Compound; Space group; Case; Method; Remark; Result; measured
Si(110) surface with each topmost Si atom bonded to one H atom; -; "etch step (*Si)SiF3 → *SiF + SiF2(g) (SiF2 leaving; once the site has reacted with 2 HF), simulation cell of 1.25 nm²"; r2SCAN+rVV10; -; zero-point correction to the activation barrier -0.06 eV; -
amorphous In-Ga-Zn oxide (In:Ga:Zn = 1:4:1); -; In atom (bonded to 6 O at 2.16 to 2.47 Å), defect-free, quenched sample 4; r²SCAN; "such values missed their lab check, which had only other elements; a learned potential made the glass"; "quadrupole coupling C_Q of ¹¹⁵In 251 MHz; field-gradient asymmetry η 0.66"; -
Ta(CH3)2(NH2)Cl2* → Ta(CH3)2(NH)Cl2* + H* on the N-terminated ε-TaN(10-11) surface; -; -; harmonic transition-state theory on rev-vdW-DF2; "this method missed its lab check on barriers; a bond is so stretched that an adsorbate may be little more than its pieces; the barrier may be far too high, as the path may not begin at the reactant's lowest pose"; "log10 of the forward rate constant in s⁻¹ (200 °C) 1.4; log10 of the forward rate constant in s⁻¹ (300 °C) 3.8; log10 of the forward rate constant in s⁻¹ (400 °C) 5.4"; -
amorphous In-Ga-Zn oxide (In:Ga:Zn = 2:1:3); -; "O atom (bonded to 2 In, 1 Ga and 1 Zn; 3.44 Å from the defect) at interstitial H (charge +1; as a hydroxyl; nearest metals In at 2.5 Å, In at 2.6 Å, Ga at 2.6 Å, Zn at 2.7 Å and In at 2.7 Å)"; r²SCAN; "such values missed their lab check; a learned potential made the glass"; "quadrupole coupling C_Q of ¹⁷O 2.68 MHz; field-gradient asymmetry η 0.76"; -
O-vacancy defect close to the Al2O3 (amorphous)/SnO(001) heterointerface; -; z = 1.1 Å into amorphous Al2O3, with z = 0 at interface 1; r2SCAN+rVV10; "one site in one model; one charge is only metastable; the same calculation in HSE06 missed its lab check"; transition level above valence band of SnO (+1/0) -0.69 eV; -
niobium disilicide; P6_222; -; RPBE on r2SCAN geometries; -; formation energy -0.53 eV/atom; formation enthalpy = -32.1 kcal/mol, or -0.464 eV/atom (298 K)
OH-terminated amorphous HfO2 (6.7 OH nm⁻²); -; "C atom (bonded to 3 H and Si; one of 3 alike) of intact adsorbed SiMe3F, surface coverage 0.84 nm⁻²"; HSE06 ΔSCF on r2SCAN+rVV10 geometries; "its lab check passed, but had no case like this; one small patch, and a learned potential made the glass"; core-level C 1s binding energy (from the vacuum level of the adsorbate-free surface, calibrated to one measured line) 289.35 eV; -
normal spinel magnesium aluminate; -; nickel incorporated on the aluminum sublattice (Ni_Al); HSE06; "less sure for a partly filled d or f shell; a charge may not be stable; the host's gap may be too narrow; this method missed its lab check"; "transition level above valence band (-1/-2) 7.13 eV; transition level below conduction band (-1/-2) 0.06 eV"; -
wurtzite BeO; P63mc; H on O's site, charge -1, H relaxed off the site, like an interstitial beside a vacancy; HSE06 (partly with r2SCAN force constants) + T-matrix; "not checked against measurements; the defect's scattering is probably a little low; a charged defect's resonance can depend on the cell's size"; lowest resonant phonon-scattering frequency (sharp or broad, from the scattering phase shifts) 7.8 THz; -
cubic yttrium oxide; -; germanium-aluminum pair (Ge_Y–Al_Y), charge -1, C1 symmetry, local vibrational mode: the highest of 3 found about its light atoms, mainly a stretch of O-Al; r²SCAN; -; "share of the mode's kinetic energy (on an O 1.80 Å from the defect's Al) 0.47; share of the mode's kinetic energy (on the defect's Al) 0.21; share of the mode's kinetic energy (on a nearby O) 0.06; share of the mode's kinetic energy (on an O 1.82 Å from the defect's Al) 0.02; angle of the motion from a ⟨110⟩ direction (for the defect's Al) 16 degrees"; -
bond-breaking step CH3CH2I* → CH2CH2I* + H* on fluorine-precovered rhodium (111), 9.9 F nm⁻²; -; in-plane cell area 1.01 nm²; harmonic transition-state theory on rev-vdW-DF2; "this method missed its lab check on clean surfaces' barriers; the barrier may be too high, as the path starts above the reactants' lowest state; any barrier to entering the layer is left out"; log10 of the reaction probability per collision from the gas (300 °C, if the layer doesn't block it) 0.0; -
2H-molybdenum ditelluride; -; gold interstitial defect (Au_i), μ_i = μ_i(pure element) for every species; HSE06; "a lower state may be missing; not checked against measurements"; "formation energy with Fermi level in mid gap 1.64 eV; most stable charge with Fermi level in mid gap 1 e; formation energy with Fermi level at valence band top (charge +1) 1.03 eV; formation energy with Fermi level at valence band top (charge -1) 3.07 eV"; -
A-lanthanum oxide; -; oxygen-yttrium pair (O_i–Y_La), charge 0, at a 6-fold site of O, C1 symmetry, local vibrational mode: the only one, mainly a stretch of O-O; r²SCAN; -; "share of the mode's kinetic energy (on the defect's O) 0.50; share of the mode's kinetic energy (on an O 1.46 Å from the defect's O) 0.49; angle of the motion from the c axis (for the defect's O) 55 degrees"; -
a-In-Zn-O (cation ratio In:Zn = 1:5); -; "Zn atom (bonded to 4 O; 3.69 Å from the defect) at interstitial H (charge -1; as a hydroxyl; nearest metals Zn at 2.4 Å, Zn at 2.4 Å, Zn at 2.6 Å, Zn at 2.8 Å and In at 2.9 Å)"; r²SCAN; "such values missed their lab check; a learned potential made the glass; it may ionize in a larger cell; metals trap two of the electrons, and in HSE06 such forms are almost never as stable as charge +1; the sign means little, as η is near 1"; "quadrupole coupling C_Q of ⁶⁷Zn -18.1 MHz; field-gradient asymmetry η 0.94"; -
SiH2I2 + BBr3 → SiHBrI2 + BHBr2 (gas-phase ligand exchange); -; -; PBE0-D3(BJ)//ωB97X-D3(BJ); not checked against measurements; reaction enthalpy at 298 K -21.0 kJ/mol; -
TiN(111) capped by a complete NH layer at the positions of the next N layer; -; "band of the Mo-Cl stretch of Cl bonded to Mo (mixed with the antisymmetric Ti-N stretch of N bonded to Mo and three Ti; one mode per cell) at the reacting site after the step N-H* + MoO2Cl2 → N-MoO2Cl* + HCl, in-plane cell area of 0.9 nm²"; GGA-PBEsol; "an idealized termination; the product may have lower forms"; mean length of the stretching bonds 2.302 Å; -
gaseous Mg(OiPr)2; -; name: diisopropoxomagnesium; B2GP-PLYP-D3(BJ)//ωB97X-D3(BJ); not checked against measurements; "vertical ionization energy 9.14 eV; adiabatic ionization energy 8.93 eV; adiabatic electron affinity 0.40 eV; anion vertical detachment energy 1.29 eV"; -
aluminum nitride; P6_3mc; Ni_Al at an a-type edge threading dislocation, Burgers vector 1/3⟨11-20⟩, line along [0001], glide plane (1-100), core structure: 4 ring, one defect per 10.0 Å of line; r²SCAN; not checked against measurements; "transition level above the bulk valence band (+1/0, at the core) 0.80 eV; transition level above the bulk valence band (0/-1, at the core) 1.63 eV; transition level above the bulk valence band (+1/0, in the bulk) 0.08 eV; transition level above the bulk valence band (0/-1, in the bulk) 2.02 eV; transition level above the bulk valence band (-1/-2, in the bulk) 4.18 eV"; -
Ta_1 on monolayer WSe2; -; -; r2SCAN+rVV10; -; "distance to the nearest Se atom (at the easiest hop's saddle) 2.55 Å; height above the clean surface's outermost atom (at the easiest hop's saddle) 1.90 Å; Bader charge (at the easiest hop's saddle) 0.59 e; magnitude of its Hirshfeld spin moment (at the easiest hop's saddle) 3.54 μB"; -
antipolar orthorhombic (Pbca) HfO2 with Ca on 3.12% of cation sites, compensating vacancies on 1.56% and uncompensated vacancies on 3.12% of O sites; -; no applied stress, one SQS realization with cell contents Hf31CaO61; GGA-PBEsol; not checked against measurements; "shortest edge of the pseudocubic cell 4.990 Å; middle edge of the pseudocubic cell 5.047 Å; longest edge of the pseudocubic cell 5.218 Å"; -
gaseous Nb(NMe2)3; -; name: tris(dimethylamido)niobium; binary-encounter-Bethe (BEB) theory on G0W0 levels//ωB97X-D3(BJ); not checked against measurements; "total electron-impact ionization cross section at 8 eV 0.758 Å²; total electron-impact ionization cross section at 10 eV 2.39 Å²; total electron-impact ionization cross section at 12 eV 4.22 Å²; total electron-impact ionization cross section at 15 eV 7.66 Å²; total electron-impact ionization cross section at 20 eV 14.9 Å²; total electron-impact ionization cross section at 30 eV 24.8 Å²"; -
ordered Hf0.5Zr0.5O2; Pc; titanium-lanthanum pair (Ti_Hf–La_Zr), ordered phase of the alloy, minimum-energy defect configuration at each q; DD-r2SCAN; "the supercell may bias an open shell's anisotropy; not checked against measurements"; "lowest principal value of the elastic dipole (positive if it expands the crystal) (charge -2, Fermi level at the valence band top) 12.8 eV; middle principal value of the elastic dipole (positive if it expands the crystal) (charge -2, Fermi level at the valence band top) 17.5 eV; highest principal value of the elastic dipole (positive if it expands the crystal) (charge -2, Fermi level at the valence band top) 26.8 eV"; -
reaction Cu(CF3C(O)CC(CF3)O)(vtms)* → Cu(vtms)* + CF3C(O)CC(CF3)O* on Al/Cu-terminated θ-CuAl2(101); -; vtms: vinyltrimethylsilane, SiC5H12; rev-vdW-DF2; "this method missed its lab check; a bond is so stretched that an adsorbate may be little more than its pieces; the saddle has no imaginary mode on a rigid slab"; activation barrier from the adsorbed reactant 0.03 eV; -
cubic boron nitride; -; hydrogen-hydrogen pair (H_i–H_i), charge 0, C3v symmetry, local vibrational mode: the 3rd highest of 3, a bend or wag of H across its bond to B, 2-fold degenerate; r²SCAN; -; "isotope shift of the harmonic wavenumber (D in place of H at both of the defect's H) -493.6 cm-1; harmonic H/D wavenumber ratio (D in place of H at both of the defect's H) 1.360"; -
H-covered Ge(111); -; reaction GaCH3(g) + H* → GaH(CH3)* (insertion in a surface bond) at a surface Ge atom, 1.25 nm² cell; transition-state theory on RPBE//r2SCAN+rVV10; not checked against measurements; "log10 of the rate of crossing the barrier in s⁻¹ (from the gas at 1 Torr, per free site, 300 °C) -3.7; log10 of the rate of crossing the barrier in s⁻¹ (from the gas at 1 Torr, per free site, 400 °C) -2.8; log10 of the rate of crossing the barrier in s⁻¹ (from the gas at 1 Torr, per free site, 500 °C) -2.1"; -
sapphire (alumina); -; technetium incorporated on the aluminum sublattice (Tc_Al), charge +3, spin 1/2, about C1 symmetry, nucleus: Tc with 6 O at 1.76 to 1.97 Å, part of the defect and with the most spin; r2SCAN on HSE06 geometries; "transition-metal guests' couplings missed their lab check; the orbital term is left out, and may be large"; "isotropic ⁹⁹Tc hyperfine coupling a -329 MHz; axial ⁹⁹Tc hyperfine coupling b (A∥ = a + 2b) -123 MHz"; -
GaAs; F-43m; ordered alloy with Si on 1 of 8 As sites, neutral Ga8As7Si cell of symmetry F-43m, in shear on (111) along [11-2], other stresses relaxed; RPBE; "not checked against measurements; earlier instabilities weren't tested"; "ideal shear strength (first peak of the true stress) 5.14 GPa; engineering shear strain at the peak stress 35 %; change in the ideal shear strength from the pure host's -3.0 %"; -
amorphous In-Ga oxide (In:Ga = 1:1); -; "O atom (neighbours Ga at 1.82 Å (which has 4 O), Ga at 2.05 Å (5 O), In at 2.19 Å (5 O); 2.48 Å from the defect) at an O vacancy with one H 3.3 Å away (charge -1; as H on metal; the missing O was bonded to 1 In and 2 Ga; the metals nearest to the vacant site are In at 1.5 Å, Ga at 1.7 Å, Ga at 2.7 Å, Ga at 3.5 Å and In at 3.7 Å)"; r²SCAN; "such values missed their lab check; a learned potential made the glass; metals trap two of the electrons, and in HSE06 such forms are almost never as stable as charge +1"; "quadrupole coupling C_Q of ¹⁷O 5.76 MHz; field-gradient asymmetry η 0.09"; -
WO2Cl2···SiCl3 pre-reaction complex for gas-phase abstraction leading to WO2Cl + SiCl4; -; spin doublet; PBE0-D3(BJ)//ωB97X-D3(BJ); "not checked against measurements; strong spin-orbit coupling is left out"; enthalpy at 298 K relative to the separated reactants -14.3 kJ/mol; -
amorphous SiO2 with 4.1 F per nm²; -; etch step (*O)2SiF2 + F(g) → (*O)SiF3 + *O• (F• breaking the Si-O back bond, from the Si side), at a site where one Si atom starts bonded to F at 1.56, F at 1.58, O at 1.60, O at 1.61 Å, 1.45 nm² cell; HSE06-D3(BJ)//r2SCAN+rVV10 with a ωB97M-V cluster correction; "not checked against measurements; one patch of a glass that a learned potential made; one site of one small amorphous model; the surface is metastable, as it has a lower form"; "adsorption energy before reaction (negative if bound) -0.11 eV; reaction energy (from the separated reactants to the product) -0.35 eV"; -
amorphous Ga-Zn oxide (Ga:Zn = 1:5); -; O atom (neighbours Zn at 1.95 Å (which has 4 O), Zn at 1.96 Å (4 O), Zn at 2.01 Å (4 O), Zn at 2.07 Å (4 O)), defect-free, quenched sample 6, 1 eV broadening, energy scale calibrated to ZnO's measured peak; r2SCAN with a full core hole; "such values missed their lab check; a learned potential made the glass"; "onset of the O K-edge absorption (where the cross-section reaches 0.25 Mb) 531.95 eV; centroid of the O K-edge absorption (over 528 to 548 eV) 538.60 eV; peak energy of the O K-edge absorption (1st of 3 peaks) 534.2 eV; peak energy of the O K-edge absorption (2nd of 3 peaks) 537.6 eV; peak energy of the O K-edge absorption (3rd of 3 peaks) 540.5 eV"; -
a-In-Ga-O (cation ratio In:Ga = 2:1); -; "In atom (bonded to 6 O; 2.51 Å from the defect) at interstitial H (charge +1; as a hydroxyl; nearest metals In at 2.5 Å, In at 2.5 Å, In at 2.6 Å, In at 2.9 Å and Ga at 3.0 Å)"; LAK on r2SCAN geometries; "such values missed their lab check, which had only other elements; a learned potential made the glass"; quadrupole coupling C_Q of ¹¹⁵In -73 MHz; -